Calculated properties

HfIr2Zn (space group P4/mmm, No. 123) / PBEsol (remark: without LO-TO splitting) / highest phonon wavenumber at q = 0 (without LO–TO splitting): 208 cm-1
PtTiTe3S (space group P3m1, No. 156), in the PtPdTe3S lattice / PBEsol+DMFT / largest screened d-shell local moment in the paramagnetic phase: 0.441 Bohr magnetons / largest instantaneous d-shell magnetic moment: 1.515 Bohr magnetons / quasiparticle mass renormalization: 1.376
BaVO2 (space group R-3m, No. 166) / HSEsol (remark: not the ground state; doubtful) / calculated band gap: 0.48 eV
ordered In0.2Ga0.8Sb0.6As0.4 (space group R3m, No. 160) / BLYP / calculated band gap: 0.00 eV
Ti4Pt4SnSi3 (space group I-42m) / OFR2 (remark: doubtful) / effective mass of electrons: 0.63 m0
CdZn3O4 (space group Amm2) / PBEsol / volume: 13.3 A^3/atom
V2TaSn (space group Cmcm, No. 63), (001)-plane biaxial strain: -2.25% / HSE06 (remark: without LO-TO splitting) / highest phonon wavenumber at q = 0 (without LO–TO splitting): 314 cm-1
CaGa2As2O7 (space group R32, No. 155) / r2SCAN+D3(BJ)-ATM / calculated Eg (direct): 4.540 eV
Lu6WO12 (space group R-3, No. 148) / r2SCAN+D3(BJ) / volume: 12.7 A^3/atom
In2GaN3 (space group P-3m1, No. 164) / WC / calculated band gap: 0.33 eV
TaPt5 (space group C2/m, No. 12), (001)-plane biaxial strain: -1.5% / PBEsol / volume: 15.1 A^3/atom
NbPt2Cu (space group Pmmm, No. 47), in the WPt2Cu lattice / PET-OMat-S (machine-learned potential) / lowest optical phonon frequency at Γ (imaginary shown as negative): 96.96 cm-1
Ag5Sn (space group P-62m, No. 189), (0001)-plane biaxial strain: -1% / PBEsol (remark: without LO-TO splitting) / highest phonon wavenumber at q = 0 (without LO–TO splitting): 164 cm-1
LaHTeS (space group Pm, No. 6) / PBEsol / S-wave velocity of the polycrystalline material: 1.716 km/s / ΘD (elastic): 195.1 K
La2Fe2AlSiC (space group Cm) / r²SCAN / volume: 18.3 A^3/atom
Nb3Mo2 (space group I4/mmm, No. 139) / PET-OMAD-S (machine-learned potential) / Hill-averaged shear modulus GH: 54.61 GPa / polycrystalline Young's modulus (Hill): 149.3 GPa / elastic stiffness constant C11: 301.2 GPa / elastic stiffness constant C12: 133.7 GPa / elastic stiffness constant C13: 129.5 GPa / elastic stiffness constant C33: 301.0 GPa
NiAs-type SnCu (space group P63/mmc), +1% biaxial strain in the (0001) plane / r²SCAN / lattice constant a: 4.180 Å / cell length c: 4.981 Å / ρ: 8.032 g/cm^3 / mean distance to the closest neighbouring atom: 2.603 Å / shortest Sn–neighbor distance in the first coordination shell: 2.716 Å / distance from Sn to its farthest first-shell neighbor: 2.716 Å [experiment: unstrained SnCu (NiAs type, P63/mmc): a = 4.198, c = 5.096 Å]
Ir4BiSb3P4 (space group P1, No. 1) / r²SCAN / effective mass of electrons: 0.39 m0
Ra4S3O (space group C2/m, No. 12) / PBEsol / compression modulus: 43 GPa
FrNiH (space group Cmcm, No. 63) / HSE06 (remark: doubtful) / calculated Eg (direct): 0.442 eV
double perovskite Ba2ScNbO6 / r²SCAN / static dielectric constant κ: 47.2 [experiment: Ba2ScNbO6 (phase not stated): static permittivity 35.7 (ceramic, microwave)]
Si4C3Ge (space group Pmm2, No. 25), at p = 6 GPa / LAK / density of states N(E) averaged over approximately EF ± 0.2 eV: 0.091 states/eV per atom
C2Cl4S2 (space group P21/c) / r2SCAN+D3(BJ) / formation energy: -0.06 eV atom⁻¹
AgO (space group P42/mmc, No. 131) / BEEF-vdW / density of states N(E) averaged over approximately EF ± 0.2 eV: 0.469 states/eV per atom / average Fermi velocity: 3.386 10⁵ m/s / Drude ħω_p (rms average over x, y and z): 3.155 eV / ωp (basal plane): 2.763 eV / intraband plasma frequency ωp (E ∥ c): 3.820 eV / ρ × λ (directional average): 18.60 10⁻¹⁶ Ω m²
Cs2PbSe2O8 (space group R-3m) / GW (G0W0 from r2SCAN) / calculated band gap: 6.11 eV
HfTiCSb (space group P63mc, No. 186) / PET-OMat-S (machine-learned potential) / formation energy: -0.74 eV atom⁻¹
SrYCd4 (space group I-4m2) / LDA / density of states N(E) averaged over approximately EF ± 0.2 eV: 0.771 states/eV per atom
Mg3ZnSe4 (space group R-3m) / r²SCAN / volume: 20.0 A^3/atom
Zr3Nb3N4 (space group R32, No. 155) / optB88-vdW / formation energy: -1.36 eV atom⁻¹
CdAlAsSe (space group R3m, No. 160) / PBEsol (remark: doubtful) / average electronic part of the relative permittivity: 8.752 / static refractive index n(0) averaged over directions: 2.958
ordered Cd0.8Zn0.2S0.6Se0.4 (space group Imm2, No. 44) / PET-OMat-S+D3(BJ) (machine-learned potential) / volume: 25.2 A^3/atom
MgYNi2Ga2 (space group P-3m1) / PBEsol / in-plane ρλ product: 8.702 10⁻¹⁶ Ω m² / ρλ product along [001]: 12.88 10⁻¹⁶ Ω m² / polycrystalline Poisson's ratio ν (Hill average): 0.313 / isotropic aggregate VP: 5.024 km/s / S-wave velocity of the polycrystalline material: 2.622 km/s / ΘD (elastic): 344.9 K